compound  system  theory  remark  log10 of the reaction probability per collision from the gas (300 °C, if the layer doesn't block it)
the reaction (CH3)3CNH2* → (CH3)3CNH* + H* on Mo(110) precovered with 5.3 Br per nm²  1.12 nm² cell  harmonic transition-state theory on r2SCAN+rVV10//rev-vdW-DF2  the same calculation in rev-vdW-DF2 missed its lab check on clean surfaces' barriers; the layer rearranges into a higher form than its reference, and a lower one may exist; any barrier to entering the layer is left out; may be too fast, as any rise to the separated fragments isn't counted  -3.6
HCOOH* → CHOH* + O* step on an Ru(10-15) slab with 1.2 chd per nm² already adsorbed  1.69 nm² cell, chd: 1,3-cyclohexadiene  harmonic transition-state theory on rev-vdW-DF2  this method missed its lab check on clean surfaces' barriers; any barrier to entering the layer is left out  -0.4